{"formula": "Ca2Zn3Si", "sg": "R-3m", "xc": "DFT-PBE", "mean density of states in a window of roughly ±0.2 eV centred on EF [states/eV per atom]": 0.476}
{"formula": "RbKBrI", "sg": "P4/mmm", "case": "+2.4% biaxial strain in the (001) plane", "xc": "DFT-r2SCAN", "orientationally averaged effective hole mass (harmonic average) [m0]": 1.466}